monoclinic HfO₂, defect pair of an aluminum dopant on a hafnium site and an aluminum dopant on a hafnium site (Al_Hf–Al_Hf), ground-state structure at each charge state q by HSE (remark: not checked against measurements) → relaxation volume in charge state 0 -8.3 Å^3, dE_f/dε for biaxial strain in the (001) plane, tension positive, q = 0 370 meV/%, dE_f/dε (uniaxial stress ∥ [100], tensile ε > 0, q = 0) 79 meV/%
regular Si atom (as a self-trapping site) near the interface of SiO2 on the polar faces of 4H-SiC (model 3), 2.6 Å into the amorphous SiO2 from interface 1, the Si face, (0001), of 4H-SiC against SiO2, at a site bonded to 4 O, Fermi level at the VBM of 4H-SiC by HSE (remark: one site in one model; not checked against measurements) → ΔEf for charge 0 relative to the neutral site as built 0.00 eV, ΔEf for charge -1 relative to the neutral site as built 4.85 eV
reaction Ir(acac)(CO)2* + O* → Ir(CO)2* + CH3C(O)2CHC(CH3)O* on Ir(111) precovered with 5.0 O per nm², 1.61 nm² cell, acac: acetylacetonate by RPBE//rev-vdW-DF2 (remark: the barrier may be too high, as the path starts above the reactants' lowest state; only an estimate, as no saddle converged) → activation energy Ea (reference: reactants adsorbed separately) 2.13 eV
free-standing (100) slab of polar orthorhombic (Pca21) ZrO₂ with 3 cation layers, uncapped clean surfaces, c-axis polar by r²SCAN+rVV10 (remark: not checked against measurements; it may have no barrier to the lower form; only metastable; the k-mesh can miss a band edge) → electron affinity χ referenced to the bulk CBM on the side with the higher vacuum level 3.48 eV, electron affinity E_vac − EC (bulk EC, lower of the two faces' vacuum levels) 3.24 eV
H-passivated Si(110) surface with one H per top-layer Si, ordered monolayer of the alkene C20H40 (Si-H* + R-CH=CH2 → Si-CH2CH2R*, R = octadecyl), coverage 4.79 molecules nm⁻², 2 per surface cell by optB88-vdW on rev-vdW-DF2 geometries (remark: this kind of calculation missed its lab check; such changes were mostly too negative) → work function change upon coating (vacuum level shift, no band bending) -0.72 eV
reaction Sc(MeCp)3* → Sc(cyclo[C(CH2)CHCHCHCH])(MeCp)2* + H* on Al/Sc-terminated Al3Sc(111) precovered with 10.3 Sc per nm², 2.03 nm² of surface per periodic cell by r²SCAN+rVV10//rev-vdW-DF2 (remark: the same calculation in rev-vdW-DF2 missed its lab check on clean surfaces' barriers; the surface itself rearranges; only an estimate, as no saddle converged; a reactant or product has no intact minimum; it binds differently on the clean surface) → change in transition-state energy from the clean surface, with both energies relative to the gas -3.45 eV
single V atom on unsupported 1H-phase MoTe₂ monolayer with one substitutional O at an upper-face Te site by RPBE on r²SCAN+rVV10 geometries (remark: the same calculation in r2SCAN+rVV10 missed its lab check) → binding strength at the deepest site, measured from the isolated atom (positive if bound) 3.20 eV, energy of the transition state for crossing the sheet, with the free atom as zero -0.79 eV, ΔE_min (ref. adatom on pristine sheet) -1.73 eV, transition-state energy for passing through the sheet, relative to an adatom on the pristine sheet 0.68 eV
AlH₂(N(CH₃)₂)* on mixed Al/Ru-terminated RuAl(110) by detailed balance with unit sticking on RPBE//rev-vdW-DF2 (remark: the same calculation in rev-vdW-DF2 missed its lab check on binding energies) → log10 of the rate constant for desorption in s⁻¹ at 200 °C -16.5, log10 of the rate constant for desorption in s⁻¹ at 300 °C -10.8, log10 of the rate constant for desorption in s⁻¹ at 400 °C -6.9
reactant complex of the gas-phase oxidative addition Cu(acac) + H2O → CuH(acac)(OH), singlet; acac: acetylacetonate by PW6B95-D3(BJ)//ωB97X-D3(BJ) (remark: not checked against measurements) → H − H(separated reactants) at 298 K -63.2 kJ mol⁻¹
gas-phase dissociative ionization e⁻ + TiH(vinyl)3 → TiH(vinyl)2⁺ + C2H3 + 2 e⁻ by ωB97M-V//ωB97X-D3(BJ) (remark: not checked against measurements) → thermochemical threshold Eth(0 K) 9.54 eV
Ti_W substitutional defect at the coincidence-site interface of tetragonal-phase WSi₂(110) and N-terminated TiN(111), interfacial solute density of one atom per 0.71 nm², 4:9 surface cells in coincidence at 0.2°, TiN side strained by 1.2% and 0.4% by RPBE (remark: the same calculation in r2SCAN missed its lab check; an idealized interface, with no sites tried inside the TiN; the fracture surfaces are metastable) → Rice-Wang change in work of separation per solute atom, solute on the WSi₂ fracture surface (negative if embrittling) 0.84 eV
HfCp(NMe2)3 adsorbed on bare In0.5Ga0.5As(110), coverage 0.51 per nm², intact by ωB97M-V//r²SCAN+rVV10 (remark: the same calculation in r2SCAN+rVV10 missed its lab check; the alloy is an ordered stand-in) → Ead (negative values indicate attraction to the surface) -1.63 eV
amorphous SiO₂ surface model (OH coverage = 4.1 nm⁻²), band of the rock of CH2 bonded to two C (mixed with the rock of CH3 bonded to C; one mode per cell) at the reacting site before the step O-H* + O-Ru(EtCp)* → (O)2Ru* + EtCpH (earlier: Ru(EtCp)(dmpd) binds at O-H and loses dmpd as Hdmpd; dmpd = 2,4-dimethylpentadienyl), cell covering 1.5 square nanometres by GGA-PBEsol (remark: not checked against measurements; one small patch, and a learned potential made the glass; rough, from few k-points) → in-plane infrared intensity Ix + Iy per cell 43 km/mol
hydroxylated (001) surface of anatase TiO₂ with 4.7 terminal OH groups per nm², Mo atom (bonded to 6 F, and to O of the surface) of intact adsorbed MoF6, areal coverage of 0.78 per square nanometer by r²SCAN on r²SCAN+rVV10 geometries (remark: the real surface's full reconstruction is left out; at best metastable, as a reacted form is lower) → initial-state Bader charge of Mo (no core hole) 3.10 e
a-As₂Se₃, reaction As-As + HCl → As-Cl + H-As of one molecule with one As-As bond, d(As–As) = 2.48 Å for a single typical bond, attacked As: 2 Se, 1 As, leaving As: 2 Se, 1 As, at 97/102° to the bond by r²SCAN on r²SCAN+rVV10 geometries (remark: barely checked against measurements; a learned potential made the glass; probably about 0.2 eV too low, to judge by coupled cluster on molecules; the attacked bond doesn't fully break) → ETS (vs. free gas + empty glass) 1.44 eV, activation energy Ea from the lowest-energy pre-reaction state at the bond 1.36 eV
Sc-doped rocksalt Zn₀.₆₇Mg₀.₃₃O with Sc on 12.5% of cation sites and charge-compensating cation vacancies on 6.25%, zero stress, one Zn₂₃Mg₁₆Sc₆O₄₈ special quasirandom structure (SQS) by r²SCAN+rVV10 → unit-cell volume per cation site 19.36 Å^3